DFT results

At the r2SCAN meta-GGA level, VTiAs (P-62m) shows an electronic density of states near the Fermi level (within about 0.2 eV) of 0.284 states/eV per atom, a spin polarization P close to the Fermi level of -15.18 % and a highest spin magnetic moment among all atomic sites of 1.528 μ_B.

At the DFT (PBEsol) level, CoNi6Si7 (P4/mmm) shows a formation energy per atom of -0.40 eV per atom.

At the r2SCAN+D3(BJ)-ATM level, Cd2Cu2Ba2O5 (C2/m) shows a directionally averaged hole effective mass (harmonic mean) of 2.311 m₀.

According to r2SCAN meta-GGA, Ta3Hf3GeSi2 (P-62m) has a formation energy per atom of -0.57 eV per atom.